Crystal, Space group, Case, Theory, Remark, κ_L at 300 K with 1 × 10²¹ defects/cm³ [W/m-K]
wurtzite GaN, P63mc, "interstitial As, charge +3, no free-carrier scattering, averaged over directions", HSE06 (partly with r2SCAN force constants) + T-matrix and Boltzmann transport, "the same calculation in r2SCAN missed its lab check on dopants that give free carriers; the defect's scattering is probably a little low; rough, as it's largely extrapolated to long waves", 32.3